At the r²SCAN level, the (101) surface of HfGeO4 (space group I41/a) (8.8 Å film) shows an electron affinity of 2.55 eV.

At the PBE+D3(BJ) level, a sheet of 1T-SnSe2 (space group P-3m1) (1 layer) shows a mean nearest-neighbor separation of 2.728 Å, a distance between the outermost atomic planes of 3.203 Å and a unit cell dimension a of 3.825 Å.

At the GGA-PBEsol level, the (110) surface of ThSi2 (space group I41/amd) (4.3 Å film) shows a vacuum work function of 3.71 eV.

At the GW (G0W0 from PBE) level, ordered AlTe0.5Se0.5 (space group P-6m2) shows a calculated energy band gap of 1.57 eV.

At the revTPSS level, ordered PtSe0.25S1.75 (space group P3m1) (remark: doubtful: it includes the strain energy of another functional's geometry) shows an enthalpy of formation of -0.29 eV/atom.

At the PBE+D3(BJ) level, a sheet of beta-Nb3Br8 (2-layer stack) shows a mean nearest-neighbor separation of 2.621 Å, a distance between the outermost atomic planes of 10.48 Å and a mean interlayer d-spacing of 6.457 Å.

At the LAK level, V substituting for Ti in YTiSi (space group P4/nmm) (25% V) shows a density of states within about 0.4 eV of the Fermi energy of 0.872 states/eV per atom.

At the PBE+D4 level, ordered MgS0.2Se0.6Te0.2 (100) (space group Imm2) (film thickness 8.6 Å) shows a valence band maximum below the vacuum level of 5.47 eV.

According to MACE-MPA-0 (machine-learned potential), a magnesium atom occupying a cadmium lattice site in greenockite (CdS) (1/18 substitution) has a ΔE_sub of -1.54 eV.

According to r²SCAN, neutral sodium on the gallium site in NaGaSe2 (space group I4/mcm) (32-atom supercell) has a mean outward relaxation of the nearest neighbours around the defect of 0.296 Å and a greatest distance moved by any host atom of 0.320 Å.

According to GGA-PBEsol, the (110) surface of Ru2CoPtAl4 (space group P4/mmm) (8.4 Å film) has a mean nearest-neighbor separation of 2.502 Å, a film thickness t from the outermost nuclear positions of 6.511 Å and a min. internuclear distance of 2.392 Å.

According to PBE+D3(BJ), a sheet of AlCl3 (space group C2/m) (3 layers) has an electron affinity of 2.52 eV.

When the (110) surface of GaP (F-43m) is measured, the surface energy is 1.9 J/m² (zinc-blende, (110) face). According to GGA-PBEsol, GaP (110) (film thickness 11.7 Å) (remark: doubtful: it includes the strain energy of another functional's geometry) has a surface energy of 0.88 J/m².

At the optB88-vdW level, a neutral molybdenum vacancy defect in ordered W0.5Mo0.5Se2 (space group P-6m2) (24-atom supercell at +0.75% equibiaxial strain parallel to (0001), pure elements as reservoirs) (remark: doubtful: it includes the strain energy of another functional's geometry) shows an E_f of 4.76 eV.

At the PW91 level, B20 MnSi (001) (film thickness 4.5 Å) (remark: doubtful: it includes the strain energy of another functional's geometry) shows a surface energy of 1.96 J/m².

At the GGA-PBEsol level, neutral indium on the arsenic site (site 3 of 6) in InGaAlAs3 (space group P1) (24-atom supercell, referenced to the pure elements) (remark: doubtful) shows an E_f of 1.88 eV.

At the GGA-PBEsol level, PtNiGe2 (100) (space group Pmn2_1) (film thickness 5.4 Å) shows a mean nearest-neighbor separation of 2.371 Å, a film thickness t from the outermost nuclear positions of 3.608 Å and a min. internuclear distance of 2.297 Å.

According to r²SCAN, CdHfO3 (11-20) (space group R3c) (film thickness 8.3 Å) has a valence band maximum below the vacuum level of 6.51 eV.

According to optB86b-vdW, Sb substituting for Rh in RhO2 (space group P42/mnm) (1 in 8) (remark: doubtful: it includes the strain energy of another functional's geometry) has a ΔE_sub of -1.76 eV.

According to MACE-MPA-0 (machine-learned potential), YTaMo4 (space group F-43m) has a νH of 0.364, a longitudinal sound velocity vl (polycrystalline) of 4.908 km/s, an isotropic aggregate VS of 2.267 km/s and a Debye temperature derived from elastic moduli of 288.7 K.

According to LDA, a vanadium atom occupying a titanium lattice site (next to 3 C and 3 N) in Ti2HfCN2 (space group P3m1) (25% V doping) has a density of states within about 0.4 eV of the Fermi energy of 0.393 states/eV per atom.

At the GGA-PBE level, neutral interstitial hafnium in ordered Hf0.5Zr0.5SSe (space group Pm) (24-atom supercell, referenced to the pure elements) (remark: doubtful: it includes the strain energy of another functional's geometry) shows an E_f of -1.13 eV.

According to r²SCAN, L10 NiCu (110) (film thickness 10.3 Å) has a surface energy of 2.22 J/m².

According to GGA-PBEsol, a neutral O vacancy in IrO2 (space group P42/mnm) (24-atom cell, Ir-rich) has an E_f of 2.26 eV.

According to PW91, the (010) surface of ScAlN2 (space group C2/m) (4.5 Å film) has a calculated minimum direct band gap of 0.466 eV.

According to GGA-PBE, WVO4 (010) (space group Cmmm) (film thickness 10.1 Å) has a calculated energy band gap of 0.00 eV.

According to PBE+D3(BJ), a zinc atom occupying a gallium lattice site (site 4 of 4) in ordered GaSe0.75S0.25 (space group P3m1) (+2% biaxial strain in the (0001) plane, 1/16 doping) (remark: doubtful: the moment doesn't fit the electron count, so bands are partly filled on this k-mesh) has a total spin magnetic moment of the cell of 0.555 μB and a maximum site-projected spin moment of 0.024 μB.

At the r²SCAN level, TaNbO5 (space group Pm) shows a calculated maximum bandgap in the neighbourhood of the Fermi energy of 2.204 eV and a calculated gap between the highest occupied and lowest unoccupied levels of 2.204 eV.

At the r²SCAN level, C substituting for N (next to 1 Ge and 2 Si) in GeSi5N8 (space group I-4) (1 in 16) shows a total spin magnetic moment of the cell of 1 μB and a maximum site-projected spin moment of 0.396 μB.

At the LDA level, the (10-10) surface of NiZnSn2 (space group P-3m1) (7.2 Å film) shows a density of states within about 0.2 eV of the Fermi energy of 0.653 states/eV per atom.

At the GGA-PBE level, TaWO4 (010) (space group Cmmm) (film thickness 3.6 Å) shows a surface energy of 1.32 J/m².

At the GGA-PBEsol level, ordered TaAs0.25P0.75 (space group C2) shows an atomic volume of 15.9 A^3/atom.